Calculated properties

Q: What does RPBE//r2SCAN+rVV10 give for TiN(111), with a full layer of O in the places of the next N, after adsorbing 3.2 F per nm² (surface unit cell of 0.93 nm²) (remark: a rebuilt layer, which a real surface needn't reach)?
A: The surface work function is 5.67 eV and the ΔWF vs. unmodified surface is 0.30 eV.

Q: What does r2SCAN+rVV10 give for Pd(110) slab, initially bare, with Cl surface coverage of 14.0 atoms per square nanometre (surface unit cell of 0.86 nm²) (remark: a rebuilt layer, which a real surface needn't reach; its electronic state is in doubt; r2SCAN+rVV10's magnetism here may be an artefact; this method missed its lab check on level shifts)?
A: The surface work function is 6.23 eV and the ΔWF vs. unmodified surface is 1.48 eV.

Q: What does RPBE on rescaled r2SCAN geometries give for a free-standing 0.69 nm thick (111) film of TiAl (P4/mmm) (indices of the four-atom cell, 3 atomic layers) (remark: this method missed its lab check on elements' work functions)?
A: The Φ is 4.20 eV.

Task: estimate the r2SCAN+rVV10 result for an inhibitor layer of diethyl disulfide (bound by Et2S2 → 2 C2H5S*) on bare molybdenum(110) (1.54 nm² slab cell, inhibitor loading 0.7 molecules/nm²).
Answer: work function (WF) 3.71 eV

Task: estimate the r2SCAN result for a free-standing 1.07 nm thick (001) film of TiSi2 (Fddd) (with a the shortest axis and c the longest, 5 atomic layers, with 5.1 F atoms/nm² adsorbed in an ordered layer on the top face) (remark: this method missed its lab check on elements' work functions).
Answer: electron work function W, mean of the top and bottom sides 4.73 eV

Q: What does r2SCAN+rVV10 give for pseudomorphic Fe/Au(100) (2 monolayers)?
A: The surface work function is 3.79 eV, the minimum interatomic distance between the first monolayer and substrate Au is 2.71 Å, the mean Bader charge per first-layer atom is 0.27 e, the magnitude of the Hirshfeld spin moment per top-layer atom is 3.15 μB and the first moment of the top layer's d-projected DOS relative to EF is -1.33 eV.

Task: estimate the r2SCAN result for a freestanding [110]-oriented nanowire, 0.83 nm in diameter, of Nb (Im-3m) (14-atom repeat unit) (remark: this method missed its lab check on elements' work functions; magnetic here, unlike the bulk, perhaps spuriously).
Answer: Φ 3.42 eV

Q: What does r2SCAN+rVV10 give for N-covered RuAl(110) at a coverage of 16.0 N atoms/nm², starting from the clean surface (surface unit cell of 1.00 nm²) (remark: a rebuilt layer, which a real surface needn't reach; r2SCAN+rVV10's magnetism here may be an artefact; this method missed its lab check on level shifts)?
A: The surface work function is 3.60 eV and the ΔWF vs. unmodified surface is -1.23 eV.

Task: estimate the rev-vdW-DF2 result for an adlayer of atomic N on Rh(211) (1.07 nm² cell) (remark: the surface itself rearranges; lies above a mixture of thinner and denser layers in rev-vdW-DF2).
Answer: work function at a coverage of 11.2 per nm² 5.87 eV and average QTAIM (Bader) charge per adsorbate at 11.2 nm⁻² -0.69 e

Task: estimate the RPBE on rescaled r2SCAN geometries result for a freestanding (100) thin film (t = 1.77 nm) of CoSi2 (Fm-3m) (13-layer slab, Si-terminated on both sides) (remark: this method missed its lab check on elements' work functions).
Answer: Φ 4.68 eV

Q: What does rev-vdW-DF2//r2SCAN+rVV10 give for Ir(111) slab, initially bare, with I surface coverage of 11.8 atoms per square nanometre (surface unit cell of 0.76 nm²) (remark: a rebuilt layer, which a real surface needn't reach; r2SCAN+rVV10 missed its lab check on level shifts)?
A: The surface work function is 6.18 eV and the ΔWF vs. unmodified surface is 0.41 eV.

Task: estimate the rev-vdW-DF2 result for CH3O adsorbed on Ru(0001) (1.02 nm² surface supercell).
Answer: work function at a coverage of 5.9 per nm² 3.33 eV, average QTAIM (Bader) charge per adsorbate at 5.9 nm⁻² -0.51 e, work function at a coverage of 6.9 per nm² 3.22 eV, average QTAIM (Bader) charge per adsorbate at 6.9 nm⁻² -0.52 e, work function at a coverage of 7.9 per nm² 3.50 eV and average QTAIM (Bader) charge per adsorbate at 7.9 nm⁻² -0.50 e

Task: estimate the r2SCAN+rVV10 result for Ca adatom on freestanding N-doped divacancy graphene with 4 N atoms substituted at the vacancy edge (adatom binding site, substrate supercell of 70 atoms).
Answer: WF, atom side 3.37 eV

Q: What does r2SCAN+rVV10 give for pseudomorphic Co/Ta(110) (2 monolayers)?
A: The surface work function is 4.21 eV, the minimum interatomic distance between the first monolayer and substrate Ta is 2.56 Å, the mean Bader charge per first-layer atom is -0.36 e, the magnitude of the Hirshfeld spin moment per top-layer atom is 2.11 μB and the first moment of the top layer's d-projected DOS relative to EF is -1.78 eV.

Task: estimate the rev-vdW-DF2//r2SCAN+rVV10 result for Pt(111) slab, initially bare, with Cl surface coverage of 7.5 atoms per square nanometre (surface unit cell of 0.80 nm²) (remark: r2SCAN+rVV10 missed its lab check on level shifts; r2SCAN+rVV10's magnetism here may be an artefact).
Answer: surface work function 5.94 eV and ΔWF vs. unmodified surface 0.01 eV

Q: What does rev-vdW-DF2 give for an adlayer of atomic Si on Co(0001) (0.85 nm² cell) (remark: at best metastable in rev-vdW-DF2)?
A: The work function at a coverage of 16.5 per nm² is 4.86 eV and the average QTAIM (Bader) charge per adsorbate at 16.5 nm⁻² is 0.13 e.

Task: estimate the rev-vdW-DF2 result for an adlayer of MoCp on Si-terminated hexagonal MoSi2(10-11) (1.78 nm² surface supercell) (remark: lies above a mixture of thinner and denser layers in rev-vdW-DF2).
Answer: work function at a coverage of 2.8 per nm² 3.79 eV and average QTAIM (Bader) charge per adsorbate at 2.8 nm⁻² 0.22 e

Q: What does rev-vdW-DF2 give for a C5H5 overlayer on Al-terminated Al3Ti(110) (1.4 nm² surface supercell)?
A: The work function at a coverage of 2.9 per nm² is 4.28 eV, the average QTAIM (Bader) charge per adsorbate at 2.9 nm⁻² is -0.75 e, the work function at a coverage of 3.6 per nm² is 4.02 eV, the average QTAIM (Bader) charge per adsorbate at 3.6 nm⁻² is -0.78 e, the work function at a coverage of 4.3 per nm² is 4.16 eV and the average QTAIM (Bader) charge per adsorbate at 4.3 nm⁻² is -0.74 e.

Q: What does rev-vdW-DF2 give for one Ti atom on a free-standing pristine TaS2 monolayer with the trigonal prismatic 1H structure (adatom binding site, substrate supercell of 48 atoms)?
A: The WF, atom side is 5.29 eV.

Task: estimate the r2SCAN+rVV10 result for pseudomorphic Ni/Ti(0001) (3 monolayers) (remark: the slab's magnetism may be an artefact).
Answer: surface work function 4.26 eV, minimum interatomic distance between the first monolayer and substrate Ti 2.46 Å, magnitude of the Hirshfeld spin moment per top-layer atom 0.82 μB and first moment of the top layer's d-projected DOS relative to EF -1.35 eV

Q: What does r2SCAN+rVV10 give for pseudomorphic Re/V(100) (2 monolayers) (remark: the slab's magnetism may be an artefact)?
A: The surface work function is 4.69 eV, the minimum interatomic distance between the first monolayer and substrate V is 2.64 Å, the mean Bader charge per first-layer atom is -0.48 e, the magnitude of the Hirshfeld spin moment per top-layer atom is 0.00 μB and the first moment of the top layer's d-projected DOS relative to EF is -0.80 eV.

Q: What does r2SCAN+rVV10 give for pseudomorphic Pd on Mo(110) (1 monolayer)?
A: The surface work function is 4.48 eV, the minimum interatomic distance between the first monolayer and substrate Mo is 2.69 Å, the mean Bader charge per first-layer atom is -0.35 e, the magnitude of the Hirshfeld spin moment per top-layer atom is 0.00 μB and the first moment of the top layer's d-projected DOS relative to EF is -2.55 eV.

Task: estimate the rev-vdW-DF2 result for an adlayer of atomic C on Si/Ti-terminated Ti5Si3(0001) (1.44 nm² cell).
Answer: work function at a coverage of 2.1 per nm² 4.58 eV and average QTAIM (Bader) charge per adsorbate at 2.1 nm⁻² -1.91 e

Task: estimate the RPBE//r2SCAN+rVV10 result for Al(111) slab, initially bare, with Cl surface coverage of 3.6 atoms per square nanometre (surface unit cell of 0.83 nm²) (remark: a rebuilt layer, which a real surface needn't reach; r2SCAN+rVV10 missed its lab check on level shifts).
Answer: surface work function 4.86 eV and ΔWF vs. unmodified surface 0.84 eV

Q: What does r2SCAN give for a freestanding [100]-oriented nanowire, 0.98 nm in diameter, of PTa (I4_1md) (16 atoms per unit cell, composition Ta8P8) (remark: this method missed its lab check on elements' work functions; magnetic here, unlike the bulk, perhaps spuriously)?
A: The Φ is 4.45 eV.

Task: estimate the rev-vdW-DF2 result for atomic I adlayer on Cu(111) (0.9 nm² surface supercell).
Answer: work function at a coverage of 4.4 per nm² 4.85 eV, average QTAIM (Bader) charge per adsorbate at 4.4 nm⁻² -0.25 e, work function at a coverage of 5.5 per nm² 4.88 eV, average QTAIM (Bader) charge per adsorbate at 5.5 nm⁻² -0.24 e, work function at a coverage of 6.7 per nm² 4.93 eV and average QTAIM (Bader) charge per adsorbate at 6.7 nm⁻² -0.24 e

Q: What does RPBE on rescaled PBEsol geometries give for a freestanding (110) thin film (t = 1.2 nm) of AlCo (Pm-3m) (slab of 6 atomic layers, ordered H adlayer (8.9 atoms/nm²) on the top surface) (remark: this method missed its lab check on elements' work functions)?
A: The electron work function W, mean of the top and bottom sides is 4.61 eV.

Q: What does r2SCAN+rVV10 give for an inhibitor layer of 1,3-diisopropylimidazol-2-ylidene (bound by IiPr → C9H15N2* + ½ H2) on bare W(110) (1.48 nm² cell, 0.7 molecules per nm²)?
A: The work function (WF) is 3.70 eV.

Task: estimate the RPBE on rescaled r2SCAN geometries result for a freestanding (010) thin film (t = 0.5 nm) of NiSi (Pnma) (3 ML thick) (remark: this method missed its lab check on elements' work functions).
Answer: Φ 4.50 eV

Task: estimate the rev-vdW-DF2 result for an adlayer of atomic F on Ni(111) (0.85 nm² cell).
Answer: work function at a coverage of 1.2 per nm² 5.47 eV, average QTAIM (Bader) charge per adsorbate at 1.2 nm⁻² -0.66 e, work function at a coverage of 4.7 per nm² 5.92 eV, average QTAIM (Bader) charge per adsorbate at 4.7 nm⁻² -0.65 e, work function at a coverage of 7.1 per nm² 6.40 eV and average QTAIM (Bader) charge per adsorbate at 7.1 nm⁻² -0.63 e

Task: estimate the PBEsol on rescaled r2SCAN geometries result for a freestanding [110]-oriented nanowire, 0.55 nm in diameter, of CoSi (P2_13) (14 atoms per unit cell, composition Co7Si7) (remark: this method missed its lab check on elements' work functions; partly reconstructed from the ideal cut).
Answer: Φ 4.62 eV

Task: estimate the rev-vdW-DF2 result for an adlayer of atomic F on Si-terminated NbSi2(10-12) (1.53 nm² cell) (remark: the surface itself rearranges; lies above a mixture of thinner and denser layers in rev-vdW-DF2).
Answer: work function at a coverage of 5.9 per nm² 5.37 eV and average QTAIM (Bader) charge per adsorbate at 5.9 nm⁻² -0.85 e